Simulation summary

At the DFT-HSE06 level, a Si dangling bond with two Si back bonds and one O back bond near the Si(001)/HfO2 interface after F addition (d = 0.6 Å into Si, interface 2: lower Si(001)/HfO2) (remark: one site in one model; the site was built around H, so may be tight; a lower structure may be missing; not checked against measurements) shows a ΔE_rxn for passivation (ref. molecular F2, E_F at Si midgap, neg. = exothermic) of -5.38 eV and a reaction energy for passivation by HF with release of 1/2 H2 (E_F at Si mid-gap, negative = exothermic) of -2.48 eV. At the DFT-HSE06 level, near-interfacial V_O defect with one F atom added, a-Al2O3 on a-InGaZnO4 (d_int = 1.5 Å (in a-InGaZnO4, from interface #1)) (remark: one site in one model; a nearby site is lower; a lower state of another sort isn't counted; a lower structure may be missing; not checked against measurements) shows an energy change on passivation, atoms exchanged with F2 molecules, Fermi level at midgap of amorphous InGaZnO4 (negative if exothermic) of -3.49 eV and a reaction energy of passivation by HF with release of 1/2 H2, Fermi level at midgap of amorphous InGaZnO4 (negative = exothermic) of -0.59 eV. According to DFT-HSE06, oxygen-vacancy–fluorine complex near the amorphous SiO2/amorphous InGaZnO4 interface (model no. 2) (d_int = 0.4 Å (in a-SiO2, from interface #1)) (remark: one site in one model; includes a wider rearrangement of the stack; not checked against measurements) has an energy change on passivation, atoms exchanged with F2 molecules, Fermi level at midgap of amorphous InGaZnO4 (negative if exothermic) of -5.56 eV and a reaction energy of passivation by HF with release of 1/2 H2, Fermi level at midgap of amorphous InGaZnO4 (negative = exothermic) of -2.65 eV. At the DFT-r2SCAN level, near-interfacial V_O defect with one F atom added, a-Al2O3 on a-InGaZn4O7 (d_int = 0.2 Å (in a-Al2O3, from interface #1)) (remark: one site in one model; a nearby site is lower; a lower state of another sort isn't counted; a lower structure may be missing; not checked against measurements) shows an energy change on passivation, atoms exchanged with F2 molecules, Fermi level at midgap of amorphous InGaZn4O7 (negative if exothermic) of -4.10 eV and a reaction energy of passivation by HF with release of 1/2 H2, Fermi level at midgap of amorphous InGaZn4O7 (negative = exothermic) of -1.28 eV. According to DFT-r2SCAN, near-interfacial V_O defect with one F atom added, a-Al2O3 on a-In3GaZn2O8 (d_int = 2.6 Å (in a-In3GaZn2O8, from interface #1)) (remark: one site in one model; the defect moves or rebonds away from this site; a lower structure may be missing; not checked against measurements) has an energy change on passivation, atoms exchanged with F2 molecules, Fermi level at midgap of amorphous In3GaZn2O8 (negative if exothermic) of -3.96 eV and a reaction energy of passivation by HF with release of 1/2 H2, Fermi level at midgap of amorphous In3GaZn2O8 (negative = exothermic) of -1.15 eV. At the DFT-HSE06 level, O-deficient site (V_O) with 2 F added, close to the a-HfO2/a-In2O3 interface (d_int = 5.4 Å (in a-HfO2, from interface #1)) (remark: one site in one model; a nearby site is lower; a lower state of another sort isn't counted; a lower structure may be missing; not checked against measurements) shows an energy change on passivation, atoms exchanged with F2 molecules, Fermi level at midgap of amorphous In2O3 (negative if exothermic) of -5.53 eV and a ΔE for passivation by 2 HF with H2 released, negative if exothermic, E_F at mid-gap of a-In2O3 of 0.28 eV. At the DFT-HSE06 level, the oxygen vacancy after addition of 2 F in the near-interface region of Al2O3 (amorphous) on In2O3(001) (bixbyite) (7.3 Å past interface 1 into the bixbyite In2O3) (remark: one site in one model; not checked against measurements) shows a passivation energy E_pass relative to F2 molecules at E_F = E_VBM + E_g/2 of bixbyite In2O3 (< 0 if exothermic) of -4.75 eV and a passivation reaction energy (negative if exothermic) from 2 HF, releasing H2 (Fermi level at mid-gap of bixbyite In2O3) of 1.06 eV. According to DFT-HSE06, a Si dangling bond with two Si back bonds and one O back bond near the Si(001)/Al2O3 interface after F addition (d = 0.6 Å into Si, interface 2: lower Si(001)/Al2O3) (remark: one site in one model; the site was built around H, so may be tight; a lower structure may be missing; not checked against measurements) has a ΔE_rxn for passivation (ref. molecular F2, E_F at Si midgap, neg. = exothermic) of -5.22 eV and a reaction energy for passivation by HF with release of 1/2 H2 (E_F at Si mid-gap, negative = exothermic) of -2.31 eV.